Relaxed structures from a DFT study of Rh on Zn's site in Zn4SeS3 (P-43m)

They can include metastable forms and reference structures, such as a clean host or a free molecule. Learned potentials proposed many of the starting structures, and made any amorphous part.

A periodic cell (RhS18Se6Zn23, charge +1), relaxed in r2SCAN with forces of up to 0.17 eV/Å left:
48
Lattice="-5.4591 -5.4591 5.4591 -5.4591 5.4591 5.4591 -5.4591 0 -10.9182" pbc="T T T"
Zn -6.834 -1.352 -9.477
Zn -7.004 1.329 -6.719
S -8.033 -2.863 -5.593
Se -10.906 -0.08 -5.441
Se -5.464 -0.015 -5.436
S -8.249 2.748 -5.405
Se -10.816 -5.307 -5.349
Zn -6.824 -1.466 -4.068
Zn -9.511 1.337 -4.051
Rh -9.514 -3.734 -4.048
S -10.859 2.747 -2.784
S -8.188 -0.086 -2.743
S -2.704 0 -2.708
S -5.514 2.756 -2.741
S -11.069 -2.845 -2.585
Zn -12.18 1.32 -1.548
Zn -6.855 -4.025 -1.413
Zn -9.514 -1.471 -1.388
Zn -14.956 -1.351 -1.37
Zn -4.041 -1.391 -1.379
Zn -6.875 1.375 -1.414
Zn -9.532 4.116 -1.438
S -8.184 2.773 -0.053
S -8.188 -2.759 0.02
Se -10.877 -0.018 -0.024
Se -5.463 0.007 0.004
Zn -9.535 -4.053 1.438
Zn -12.338 -1.352 1.364
Zn -6.856 -1.399 1.396
Zn -9.473 1.408 1.373
Zn -4.088 1.406 1.435
Zn -6.849 4.059 1.394
S -13.748 0.158 2.604
S -5.457 -2.759 2.706
S -8.174 0.003 2.73
S -10.875 2.716 2.731
S -2.765 -0.027 2.76
S -5.46 2.767 2.785
Zn -9.535 -1.395 4.037
Zn -6.873 -4.017 4.055
Zn -4.067 -1.477 4.052
Zn -6.84 1.377 4.087
Se -10.935 0.004 5.428
S -8.226 -2.745 5.455
S -8.13 2.766 5.476
Zn -9.503 1.403 6.819
Zn -6.891 -1.461 6.854
S -8.183 -0.022 8.155

A periodic cell (RhS18Se6Zn23, charge +1, atomic moments summing to 1.7 μB), relaxed in r2SCAN with forces of up to 0.16 eV/Å left:
48
Lattice="-5.4591 -5.4591 5.4591 -5.4591 5.4591 5.4591 -5.4591 0 -10.9182" pbc="T T T"
Zn -6.851 -1.38 -9.474
Zn -6.903 1.357 -6.819
S -8.179 -2.745 -5.531
Se -5.46 -0.02 -5.455
Se -10.863 -5.368 -5.413
S -8.185 2.73 -5.449
Zn -9.512 1.384 -4.066
Rh -9.473 -3.991 -4.023
Zn -6.854 -1.412 -4.044
S -10.983 -2.752 -2.728
S -8.195 -0.019 -2.738
S -2.703 -0.006 -2.705
S -10.897 2.735 -2.742
S -5.461 2.712 -2.73
Zn -12.274 1.369 -1.457
Zn -6.835 -4.049 -1.386
Zn -14.926 -1.386 -1.392
Zn -9.504 -1.414 -1.401
Zn -4.066 -1.392 -1.391
Zn -6.864 1.387 -1.398
Zn -9.518 4.027 -1.368
S -8.199 -2.75 -0.007
Se -10.914 -0.013 -0.016
Se -5.467 0.002 0.008
S -8.175 2.723 0.01
Zn -9.511 -4.076 1.414
Zn -12.287 -1.423 1.389
Zn -6.882 -1.392 1.387
Zn -9.506 1.388 1.398
Zn -4.088 1.413 1.41
Zn -6.848 4.063 1.401
S -5.471 -2.733 2.701
S -13.635 -0.035 2.741
S -8.186 0.003 2.736
S -2.746 0.001 2.73
S -10.909 2.72 2.724
S -5.45 2.768 2.768
Zn -6.882 -4.001 4.046
Zn -9.53 -1.394 4.044
Zn -4.11 -1.39 4.018
Zn -6.856 1.403 4.06
S -8.222 -2.732 5.456
Se -10.909 0 5.457
Se -5.462 -0.008 5.46
S -8.147 2.77 5.46
Zn -6.901 -1.396 6.816
Zn -9.508 1.427 6.831
S -8.189 0.005 8.168

A periodic cell (RhS18Se6Zn23, charge +3), relaxed in r2SCAN:
48
Lattice="-5.4591 -5.4591 5.4591 -5.4591 5.4591 5.4591 -5.4591 0 -10.9182" pbc="T T T"
Zn -6.89 -1.419 -9.448
S -8.197 0 -8.179
Zn -6.914 1.323 -6.795
S -8.183 2.735 -5.46
Se -10.829 -5.363 -5.369
S -8.221 -2.777 -5.396
Se -10.907 0.011 -5.448
Se -5.446 -0.003 -5.439
Rh -9.459 -4.021 -4.012
Zn -6.826 -1.374 -3.97
Zn -9.504 1.389 -4.043
S -10.856 -2.785 -2.781
S -8.173 0.016 -2.715
S -2.696 0.011 -2.688
S -10.915 2.74 -2.722
Zn -12.262 1.324 -1.465
Zn -6.807 -3.972 -1.361
Zn -14.914 -1.417 -1.428
Zn -9.427 -1.383 -1.37
Zn -4.047 -1.366 -1.371
Zn -6.838 1.413 -1.373
Zn -9.564 3.998 -1.33
S -8.19 -2.741 0.025
Se -10.896 -0.002 -0.005
Se -5.457 0.01 0.021
S -8.162 2.758 0.005
Zn -12.244 -1.463 1.341
Zn -6.861 -1.377 1.409
Zn -9.472 1.415 1.411
Zn -4.098 1.427 1.423
Zn -6.85 4.093 1.416
Zn -9.5 -4.051 1.453
S -10.923 -2.717 2.746
S -5.45 -2.743 2.719
S -8.176 0.011 2.739
S -13.681 0.058 2.689
S -10.879 2.74 2.733
S -5.463 2.776 2.77
Zn -6.9 -3.966 4.034
Zn -9.516 -1.37 4.046
Zn -4.147 -1.361 4.006
Zn -6.866 1.417 4.056
Se -10.925 0.011 5.447
S -8.218 -2.731 5.471
S -8.146 2.769 5.464
Zn -6.914 -1.359 6.771
Zn -9.511 1.432 6.817
S -8.193 0.002 8.169

A periodic cell (RhS18Se6Zn23, charge -1, atomic moments summing to 1.7 μB), relaxed in r2SCAN with forces of up to 0.20 eV/Å left:
48
Lattice="-5.4591 -5.4591 5.4591 -5.4591 5.4591 5.4591 -5.4591 0 -10.9182" pbc="T T T"
Zn -6.815 -1.356 -9.549
Zn -9.486 -1.442 -6.875
Zn -6.947 1.383 -6.782
S -8.044 -2.716 -5.602
Se -10.907 -0.054 -5.453
Se -5.444 0.001 -5.46
Se -10.871 -5.392 -5.412
S -8.231 2.749 -5.417
Zn -6.844 -1.437 -4.095
Zn -9.508 1.371 -4.059
Rh -9.482 -3.738 -4.014
Zn -12.339 -1.435 -4.035
S -10.872 2.74 -2.774
S -8.191 -0.053 -2.734
S -2.727 -0.016 -2.733
S -5.469 2.716 -2.731
S -11.08 -2.718 -2.588
Zn -12.249 1.388 -1.481
Zn -6.883 -4.098 -1.422
Zn -15.011 -1.354 -1.36
Zn -9.561 -1.446 -1.401
Zn -4.053 -1.415 -1.401
Zn -6.875 1.373 -1.411
Zn -9.484 4.1 -1.44
S -8.18 -2.739 0
Se -10.907 0.005 0.003
Se -5.457 -0.007 -0.002
S -8.185 2.724 -0.008
Zn -9.516 -4.06 1.396
Zn -12.341 -1.358 1.422
Zn -6.859 -1.412 1.398
Zn -9.518 1.399 1.399
Zn -4.055 1.405 1.401
Zn -6.851 4.045 1.394
S -5.472 -2.745 2.723
S -13.666 0.037 2.698
S -8.183 -0.008 2.734
S -2.74 -0.005 2.714
S -10.911 2.714 2.741
S -5.46 2.725 2.741
Zn -6.836 -4.108 4.081
Zn -9.528 -1.414 4.057
Zn -6.839 1.376 4.082
S -8.196 -2.744 5.44
Se -10.911 -0.005 5.459
S -8.173 2.728 5.461
Zn -9.514 1.403 6.862
S -8.202 -0.003 8.178

A periodic cell (RhS18Se6Zn23, charge -3), relaxed in r2SCAN with forces of up to 0.16 eV/Å left:
48
Lattice="-5.4591 -5.4591 5.4591 -5.4591 5.4591 5.4591 -5.4591 0 -10.9182" pbc="T T T"
S -8.126 0.024 -8.217
Zn -6.77 1.463 -6.879
S -8.194 -2.53 -5.481
S -8.244 2.717 -5.532
Se -10.911 0.016 -5.448
Se -5.42 0.029 -5.446
Zn -6.841 -1.345 -4.07
Zn -12.208 4.039 -4.061
Rh -8.902 -4.21 -3.995
Zn -12.227 -1.454 -3.986
Zn -9.532 1.466 -4.013
S -10.813 -2.805 -2.777
S -13.663 -0.073 -2.707
S -8.165 0.043 -2.719
S -2.644 -0.001 -2.74
S -11.046 2.587 -2.669
Zn -7.375 -3.717 -2.088
Zn -9.505 -1.453 -1.461
Zn -3.977 -1.393 -1.403
Zn -6.788 1.456 -1.433
Zn -9.675 3.84 -1.318
Zn -12.644 1.177 -0.989
S -8.126 -2.736 -0.035
Se -10.807 -0.065 0.013
Se -5.417 -0.018 -0.013
Se -16.271 0.008 0.068
S -8.166 2.633 0.08
Zn -12.945 -0.783 0.942
Zn -6.802 4.107 1.29
Zn -9.455 -4.033 1.417
Zn -6.821 -1.44 1.372
Zn -4.002 1.385 1.373
Zn -9.487 1.33 1.468
S -5.496 2.671 2.648
S -10.836 -2.763 2.721
S -5.419 -2.753 2.72
S -10.815 2.789 2.697
S -8.14 -0.074 2.766
S -13.601 -0.415 3.05
Zn -4.044 -1.344 4.011
Zn -4.194 4.016 4.016
Zn -6.77 -4.117 4.126
Zn -9.566 -1.447 4.102
Zn -6.862 1.382 4.06
Se -10.932 0.077 5.366
S -8.133 -2.735 5.472
S -8.16 2.712 5.473
Zn -9.511 1.305 6.83

A periodic cell (RhS18Se6Zn23, charge -2, atomic moments summing to 0.9 μB), relaxed in r2SCAN with forces of up to 0.15 eV/Å left:
48
Lattice="-5.4591 -5.4591 5.4591 -5.4591 5.4591 5.4591 -5.4591 0 -10.9182" pbc="T T T"
Zn -6.804 -1.31 -9.563
Zn -6.933 1.308 -6.725
S -8.029 -2.751 -5.706
Se -10.838 -5.336 -5.384
Se -10.902 -0.057 -5.443
S -8.239 2.762 -5.438
Se -5.537 -0.098 -5.349
Zn -9.517 1.424 -4.059
Zn -4.122 1.375 -4.084
Zn -7.142 -1.666 -3.875
Rh -9.248 -3.369 -3.789
S -10.892 2.764 -2.778
S -2.741 0.004 -2.724
S -8.151 0.123 -2.706
S -11.173 -2.752 -2.575
Zn -9.319 -1.677 -1.714
Zn -12.182 1.31 -1.474
Zn -6.886 -4.09 -1.419
Zn -4.049 -1.411 -1.403
Zn -6.842 1.488 -1.392
Zn -9.536 4.171 -1.43
Se -10.794 -0.092 -0.084
S -8.171 -2.77 0.041
Se -5.469 0.008 -0.01
S -8.198 2.78 -0.002
Zn -9.543 1.387 1.34
Zn -6.874 -1.406 1.397
Zn -12.347 -1.283 1.365
Zn -4.063 1.416 1.401
Zn -6.869 4.063 1.414
S -10.923 -2.675 2.704
S -5.486 -2.739 2.708
S -8.173 0.021 2.726
S -2.772 0 2.713
S -13.673 0.082 2.699
S -5.465 2.738 2.747
S -10.873 2.687 2.764
Zn -4.037 -1.457 4.031
Zn -9.516 -1.388 4.037
Zn -6.825 -4.118 4.093
Zn -6.833 1.383 4.091
S -8.214 -2.739 5.42
Se -10.906 -0.014 5.469
S -8.165 2.743 5.469
Zn -6.892 -1.459 6.877
Zn -9.513 1.413 6.86
S -8.201 -0.003 8.151
Zn -9.569 -1.317 9.567

A periodic cell (RhS18Se6Zn23, atomic moments summing to 2.5 μB), relaxed in r2SCAN with forces of up to 0.22 eV/Å left:
48
Lattice="-5.4591 -5.4591 5.4591 -5.4591 5.4591 5.4591 -5.4591 0 -10.9182" pbc="T T T"
Zn -6.874 1.397 -6.852
S -8.148 -2.683 -5.499
Se -5.449 0.006 -5.47
S -8.191 2.734 -5.459
Zn -6.838 -1.389 -4.06
Zn -9.512 1.398 -4.061
Rh -9.489 -4.029 -4.034
S -10.958 -2.688 -2.694
S -13.652 0.002 -2.722
S -8.186 -0.006 -2.733
S -2.728 -0.007 -2.732
S -10.91 2.732 -2.739
S -5.447 2.717 -2.725
Zn -6.853 -4.058 -1.393
Zn -9.517 -1.392 -1.387
Zn -4.062 -1.399 -1.399
Zn -12.307 1.405 -1.413
Zn -6.862 1.398 -1.403
Zn -9.517 4.04 -1.388
S -8.185 -2.729 0.001
Se -10.923 0.006 0.004
Se -5.46 0.004 -0.001
S -8.181 2.721 0.008
Zn -9.511 -4.062 1.398
Zn -12.299 -1.42 1.397
Zn -6.858 -1.398 1.398
Zn -9.517 1.399 1.404
Zn -4.059 1.401 1.398
Zn -6.853 4.059 1.398
S -5.46 -2.729 2.725
S -8.188 -0.002 2.73
S -2.723 -0.001 2.717
S -10.915 2.726 2.732
S -5.463 2.722 2.725
S -13.61 -0.044 2.762
Zn -6.868 -4.054 4.049
Zn -4.063 -1.387 4.042
Zn -9.521 -1.399 4.06
Zn -6.862 1.4 4.061
Zn -4.064 4.051 4.053
Se -5.48 5.442 5.434
S -8.194 -2.732 5.455
Se -10.912 0.002 5.464
Se -5.458 0.001 5.459
S -8.195 2.726 5.456
Zn -6.877 -1.39 6.853
Zn -9.517 1.401 6.865
Zn -6.86 4.05 6.853

A periodic cell (RhS18Se6Zn23, charge -2, atomic moments summing to 0.9 μB), relaxed in r2SCAN with forces of up to 0.14 eV/Å left:
48
Lattice="-5.4591 -5.4591 5.4591 -5.4591 5.4591 5.4591 -5.4591 0 -10.9182" pbc="T T T"
Zn -6.915 1.437 -6.91
Zn -9.502 -1.44 -6.766
Se -5.4 0.071 -5.553
S -8.242 2.729 -5.478
S -8.198 -2.724 -5.358
Se -10.858 -5.329 -5.316
Zn -6.82 -1.322 -4.168
Zn -9.56 1.442 -4.034
Rh -9.305 -3.793 -3.429
S -5.431 -2.645 -2.789
S -8.139 0.061 -2.787
S -11.206 -2.554 -2.747
S -2.706 0.016 -2.709
S -10.975 2.738 -2.706
S -5.423 2.701 -2.743
Zn -7.228 -3.78 -1.76
Zn -9.308 -1.708 -1.74
Zn -9.482 4.057 -1.469
Zn -4.057 -1.376 -1.405
Zn -6.87 1.435 -1.406
Zn -12.358 1.411 -1.294
Se -10.804 -0.055 -0.137
Se -5.467 0.026 0.008
S -8.186 2.743 0.015
S -8.153 -2.66 0.11
Zn -12.191 -1.444 1.255
Zn -9.58 1.387 1.348
Zn -6.827 4.14 1.34
Zn -9.471 -4.057 1.4
Zn -1.374 -1.328 1.375
Zn -4.076 1.43 1.43
Zn -6.853 -1.335 1.478
S -13.484 -0.225 2.677
S -2.784 -0.018 2.746
S -5.477 2.795 2.728
S -5.491 -2.696 2.788
S -8.218 0.063 2.754
Zn -9.611 -1.326 4.072
Zn -6.875 1.465 4.059
Zn -6.841 -4.076 4.158
S -8.278 -2.684 5.439
Se -11.022 0.145 5.361
Se -5.495 0.043 5.457
S -8.207 2.77 5.477
Zn -7.026 -1.258 6.826
Zn -9.622 1.437 6.836
S -8.299 0.104 8.214
Zn -9.601 -1.297 9.601

A periodic cell (RhS18Se6Zn23, charge -2, atomic moments summing to 0.9 μB), relaxed in r2SCAN with forces of up to 0.13 eV/Å left:
48
Lattice="-5.4591 -5.4591 5.4591 -5.4591 5.4591 5.4591 -5.4591 0 -10.9182" pbc="T T T"
Zn -9.513 -1.499 -6.838
Zn -7.044 1.333 -6.779
S -8.073 -2.755 -5.556
Se -5.466 -0.004 -5.49
Se -10.889 -5.345 -5.403
S -8.294 2.766 -5.439
Zn -6.899 -1.448 -4.096
Zn -9.562 1.401 -4.072
Rh -9.466 -3.551 -3.816
S -2.759 -0.015 -2.77
S -8.143 0.067 -2.788
S -10.928 2.743 -2.773
S -11.289 -2.719 -2.59
Zn -9.21 -1.873 -1.938
Zn -6.891 -4.096 -1.467
Zn -9.5 4.134 -1.507
Zn -4.07 -1.427 -1.438
Zn -12.239 1.34 -1.411
Zn -6.867 1.454 -1.444
Se -10.794 -0.118 -0.151
S -8.147 -2.755 -0.003
Se -5.476 0.005 -0.047
S -8.22 2.749 -0.044
Zn -9.542 -4.045 1.343
Zn -12.328 -1.282 1.313
Zn -9.586 1.347 1.294
Zn -6.87 -1.393 1.374
Zn -1.37 -1.33 1.351
Zn -4.09 1.406 1.385
Zn -6.885 4.049 1.356
S -13.665 0.063 2.648
S -10.936 -2.701 2.664
S -5.504 -2.74 2.708
S -8.201 0.007 2.698
S -2.829 -0.048 2.702
S -10.903 2.705 2.692
S -5.5 2.73 2.718
Zn -9.548 -1.406 4.004
Zn -6.864 -4.127 4.061
Zn -6.872 1.375 4.06
Zn -4.161 4.136 4.087
S -8.249 -2.748 5.394
Se -10.917 -0.008 5.435
S -8.193 2.738 5.446
Se -5.491 -0.057 5.457
Zn -9.54 1.416 6.848
Zn -6.965 -1.426 6.854
S -8.247 0.026 8.169

A periodic cell (RhS18Se6Zn23, charge -3), relaxed in r2SCAN with forces of up to 0.13 eV/Å left:
48
Lattice="-5.4591 -5.4591 5.4591 -5.4591 5.4591 5.4591 -5.4591 0 -10.9182" pbc="T T T"
Zn -6.783 -1.316 -9.548
Zn -9.487 -1.42 -6.883
Zn -6.853 1.36 -6.813
S -8.147 -2.74 -5.643
Se -10.903 -0.023 -5.451
S -8.219 2.731 -5.482
Se -10.815 -5.343 -5.362
Se -5.538 -0.098 -5.377
Zn -4.088 1.337 -4.091
Zn -9.508 1.44 -4.059
Zn -7.146 -1.68 -3.865
Rh -9.009 -3.514 -3.569
S -10.927 2.719 -2.754
S -11.106 -2.758 -2.722
S -2.692 0.007 -2.718
S -8.16 0.126 -2.703
Zn -7.201 -3.831 -1.74
Zn -9.342 -1.686 -1.714
Zn -4 -1.386 -1.381
Zn -12.287 1.349 -1.411
Zn -6.843 1.482 -1.391
Zn -9.547 4.064 -1.374
Zn -15.023 -1.319 -1.347
Se -10.841 -0.095 -0.087
Se -5.455 0.015 0.004
S -8.19 -2.716 0.105
S -8.182 2.721 0.056
Zn -12.299 -1.389 1.368
Zn -6.871 -1.384 1.432
Zn -9.559 1.344 1.363
Zn -4.047 1.435 1.401
Zn -6.82 4.104 1.361
S -10.868 -2.735 2.722
S -5.479 -2.722 2.719
S -13.659 -0.184 2.723
S -2.755 0.014 2.697
S -5.461 2.754 2.733
S -8.179 0.022 2.761
S -10.793 2.74 2.757
Zn -6.798 -4.106 4.119
Zn -9.569 -1.352 4.081
Zn -6.831 1.409 4.086
S -8.219 -2.717 5.414
Se -11.007 0.094 5.369
S -8.155 2.742 5.49
Zn -9.572 1.385 6.824
Zn -6.894 -1.416 6.878
S -8.236 0.012 8.145

A periodic cell (RhS36Se12Zn47, charge +1, atomic moments summing to 1.7 μB), relaxed in r2SCAN:
96
Lattice="5.4591 10.9182 5.4591 5.4591 5.4591 -10.9182 -5.4591 10.9182 -5.4591" pbc="T T T"
Zn 1.386 14.951 -12.296
S 2.74 13.636 -10.921
Se 0 16.371 -10.912
S 2.727 19.093 -10.924
Zn 4.021 9.525 -9.54
Zn 1.404 12.309 -9.527
Zn -1.41 14.964 -9.533
Zn 4.058 14.975 -9.522
Zn 1.403 17.771 -9.507
Zn 4.055 20.433 -9.529
S 5.396 8.155 -8.182
S 2.723 10.914 -8.186
S 0.008 13.653 -8.205
S 5.467 13.651 -8.19
S 2.725 16.37 -8.188
S 5.449 19.102 -8.198
S 2.727 21.831 -8.198
S 5.462 24.564 -8.192
Zn 1.386 9.506 -6.871
Zn 6.862 9.502 -6.856
Zn -1.354 12.279 -6.919
Zn 4.057 12.32 -6.869
Zn 1.394 14.98 -6.858
Zn 6.854 14.984 -6.859
Zn 4.047 17.776 -6.867
Zn 1.392 20.431 -6.871
Zn 6.837 20.435 -6.873
Zn 4.049 23.227 -6.871
Zn 4.002 6.817 -6.814
S 2.713 8.191 -5.454
Se 0.005 10.913 -5.462
Se 5.465 10.917 -5.473
S -2.723 13.615 -5.525
S 2.726 13.643 -5.466
S 8.222 13.678 -5.457
Se -0.014 16.378 -5.454
Se 5.443 16.374 -5.465
S 2.712 19.096 -5.464
S 8.166 19.106 -5.464
Se 5.453 21.838 -5.465
Se -5.4 11.012 -5.404
Zn 1.39 6.847 -4.058
Zn -1.381 9.493 -4.075
Zn 4.059 9.517 -4.069
Zn 1.411 12.313 -4.059
Zn 6.88 12.323 -4.064
Zn -1.394 14.961 -4.056
Zn 4.049 14.971 -4.068
Zn 6.83 17.77 -4.067
Zn 4.054 20.424 -4.085
Rh -4.025 12.4 -4.028
Zn 9.524 14.989 -4.015
Zn 1.397 17.782 -4.041
S 2.728 21.837 -2.755
S 2.732 5.454 -2.738
S -0.005 8.176 -2.723
S 5.453 8.184 -2.736
S -2.727 10.897 -2.726
S 2.73 10.91 -2.737
S -0.004 13.633 -2.733
S 5.457 13.637 -2.748
S -2.725 16.36 -2.727
S 2.721 16.372 -2.734
S 8.167 16.376 -2.733
S 0.003 19.137 -2.698
S 5.444 19.105 -2.738
Zn 1.377 4.067 -1.44
Zn -1.401 6.834 -1.401
Zn 4.049 6.862 -1.406
Zn 1.394 9.514 -1.407
Zn -1.377 12.314 -1.377
Zn 4.052 12.316 -1.416
Zn 1.39 14.974 -1.406
Zn 6.837 14.964 -1.407
Zn -1.387 17.765 -1.389
Zn 4.049 17.768 -1.414
Zn 1.448 20.449 -1.401
Se 0.008 5.445 0.009
S 2.727 8.192 0.005
Se 0.015 10.913 0.012
Se 5.454 10.915 -0.018
S 2.721 13.642 -0.012
S 8.184 13.645 -0.018
Se 0.007 16.371 0.006
Se 5.453 16.377 -0.01
S 2.726 19.105 0
Zn 1.409 6.856 1.408
Zn 4.06 9.524 1.392
Zn 1.414 12.322 1.412
Zn 6.852 12.312 1.366
Zn 4.046 14.976 1.375
Zn 1.407 17.768 1.405
S 5.455 13.646 2.704
S 2.728 16.364 2.726
S 2.755 10.924 2.753
Zn 4.053 12.367 4.051

A periodic cell (RhS36Se12Zn47, charge -1, atomic moments summing to 1.7 μB), relaxed in r2SCAN:
96
Lattice="5.4591 10.9182 5.4591 5.4591 5.4591 -10.9182 -5.4591 10.9182 -5.4591" pbc="T T T"
Se 0.067 16.455 -16.308
Rh 1.431 18.118 -14.933
S 0.003 13.662 -13.653
S 2.69 16.427 -13.686
S 2.72 21.802 -13.655
Zn 1.431 15.027 -12.356
Zn 4.02 17.745 -12.354
Zn 4.038 23.223 -12.337
Se 5.46 10.859 -10.913
S 2.745 13.653 -10.945
Se -0.003 16.373 -10.917
Se 5.453 16.383 -10.922
S 2.724 19.099 -10.918
Se 5.452 21.84 -10.923
Zn 1.428 12.328 -9.552
Zn 4.04 9.483 -9.48
Zn 6.849 12.276 -9.526
Zn -1.403 14.977 -9.53
Zn 4.065 14.963 -9.533
Zn 1.396 17.767 -9.526
Zn 6.864 17.766 -9.511
Zn 4.05 20.43 -9.535
S 2.708 10.93 -8.186
S 5.456 13.627 -8.194
S 0.041 13.658 -8.242
S 2.735 16.367 -8.201
S 8.191 16.369 -8.184
S 5.451 19.099 -8.197
S 2.73 21.835 -8.19
S 8.183 21.823 -8.191
S 5.305 8.211 -8.038
Zn 1.386 9.518 -6.858
Zn 6.823 9.488 -6.857
Zn -1.335 12.298 -6.932
Zn 4.049 12.303 -6.857
Zn 1.39 14.98 -6.871
Zn 6.849 14.964 -6.872
Zn 4.059 17.762 -6.871
Zn 1.385 20.431 -6.875
Zn 6.849 20.422 -6.866
Zn 4.068 23.247 -6.875
Zn 3.978 6.839 -6.79
S -2.585 13.662 -5.598
S -2.736 8.204 -5.453
Se 0 10.913 -5.459
S 2.714 13.646 -5.465
S 8.19 13.651 -5.465
Se 0.015 16.39 -5.456
Se 5.456 16.368 -5.462
S 2.728 19.104 -5.478
S 8.18 19.099 -5.464
Se 5.459 21.837 -5.467
S 2.673 8.199 -5.412
Se 5.459 10.932 -5.442
Zn 4.046 9.522 -4.067
Zn 1.39 12.308 -4.058
Zn 6.865 12.331 -4.052
Zn -1.399 14.947 -4.091
Zn 4.041 14.973 -4.071
Zn 9.549 15.021 -4.094
Zn 1.404 17.789 -4.05
Zn 6.865 17.773 -4.054
Zn 4.055 20.426 -4.076
Zn 1.364 6.867 -4.025
Zn -1.44 9.568 -4.025
S 2.727 5.465 -2.743
S -0.028 8.195 -2.71
S 5.449 8.186 -2.741
S 2.716 10.909 -2.72
S -0.002 13.639 -2.729
S 5.438 13.645 -2.728
S 2.726 16.377 -2.726
S 8.169 16.362 -2.723
S -0.008 19.11 -2.725
S 5.452 19.099 -2.732
S 2.735 21.82 -2.746
Zn 1.436 4.016 -1.407
Zn -1.391 6.823 -1.389
Zn 4.058 6.841 -1.406
Zn 1.385 9.504 -1.391
Zn 4.045 12.303 -1.396
Zn 1.383 14.971 -1.406
Zn 6.84 14.968 -1.402
Zn 4.043 17.788 -1.387
Zn 1.364 20.48 -1.366
S 2.723 8.167 0
Se 5.454 10.909 0
S 2.719 13.64 -0.005
S 8.183 13.64 -0.006
Se 5.45 16.379 0.004
Zn 4.044 9.505 1.393
Zn 6.863 12.313 1.408
Zn 4.051 14.964 1.392
Zn 1.401 17.787 1.402
S 5.452 13.639 2.723
Zn 4.093 12.283 4.094

A periodic cell (RhS36Se12Zn47, charge -2, atomic moments summing to 0.9 μB), relaxed in r2SCAN:
96
Lattice="5.4591 10.9182 5.4591 5.4591 5.4591 -10.9182 -5.4591 10.9182 -5.4591" pbc="T T T"
S 0.008 13.672 -13.652
Zn 1.623 20.134 -12.655
Zn 1.445 15.047 -12.379
S 2.74 13.655 -10.956
Se 0.01 16.364 -10.915
S 2.769 19.077 -10.879
Zn 1.434 12.331 -9.552
Zn 4.033 9.482 -9.51
Zn -1.392 14.985 -9.513
Zn 4.051 14.964 -9.529
Zn 1.405 17.77 -9.514
Zn 4.055 20.449 -9.526
S 0.009 8.187 -8.194
S 2.72 10.938 -8.195
S 5.441 13.635 -8.19
S 0.058 13.659 -8.241
S 2.72 16.353 -8.181
S -0.002 19.085 -8.178
S 5.458 19.1 -8.202
S 2.732 21.853 -8.19
S 5.207 8.186 -8.05
Zn -1.309 12.261 -6.961
Zn 1.414 9.526 -6.857
Zn 6.852 14.961 -6.876
Zn 4.054 17.76 -6.881
Zn 1.399 20.429 -6.882
Zn 6.854 20.42 -6.873
Zn 4.074 23.257 -6.874
Zn 3.963 6.801 -6.774
Zn 4.115 12.248 -6.812
Zn 1.37 14.991 -6.804
S -2.586 13.643 -5.711
S -2.73 8.214 -5.457
Se 5.572 10.819 -5.532
Se 0.007 10.902 -5.455
S 2.747 13.623 -5.466
Se 5.454 16.37 -5.462
S 2.726 19.086 -5.483
S 8.171 19.088 -5.484
Se 5.467 21.835 -5.473
S 2.682 8.198 -5.407
S 8.193 13.688 -5.43
Se -0.066 16.277 -5.354
Se -5.328 11.065 -5.334
Zn 4.12 9.535 -4.104
Zn 1.407 12.31 -4.06
Zn 6.829 12.293 -4.107
Zn 4.04 14.97 -4.065
Zn 9.589 15.062 -4.117
Zn 1.358 17.751 -4.094
Zn 6.873 17.764 -4.054
Zn 4.064 20.408 -4.089
Zn 1.372 6.871 -4.03
Zn -1.458 9.586 -4.017
Zn -1.721 14.687 -3.852
Rh -3.815 13.006 -3.816
S -2.766 11.015 -2.77
S 2.747 21.796 -2.766
S 2.731 5.478 -2.745
S -0.032 8.196 -2.725
S 2.743 10.894 -2.748
S 0.045 13.619 -2.696
S 5.441 13.629 -2.74
S 8.16 16.338 -2.72
S 2.736 16.396 -2.731
S 0.035 19.147 -2.733
Zn 1.419 4.022 -1.433
Zn -1.376 6.835 -1.382
Zn 1.396 9.505 -1.417
Zn -1.416 12.286 -1.421
Zn 4.042 12.302 -1.414
Zn 1.398 14.99 -1.409
Zn 6.836 14.952 -1.407
Zn 4.053 17.803 -1.388
Zn -1.366 17.866 -1.372
Zn 4.111 6.79 -1.35
Zn 1.346 20.523 -1.339
Se 0.018 5.416 0.01
S 2.733 8.176 -0.021
Se 0.014 10.899 0.007
Se 5.461 10.913 -0.012
S 2.723 13.641 -0.006
S 8.188 13.646 -0.001
Se 0.013 16.399 0.008
Se 5.452 16.376 0
Zn 1.408 6.855 1.405
Zn 4.05 9.502 1.387
Zn 1.41 12.299 1.404
Zn 6.871 12.306 1.408
Zn 4.053 14.96 1.389
Zn 1.416 17.797 1.411
S 2.741 10.909 2.735
S 5.441 13.627 2.708
S 2.736 16.369 2.729
S 2.775 5.587 2.768
Zn 4.122 12.249 4.118
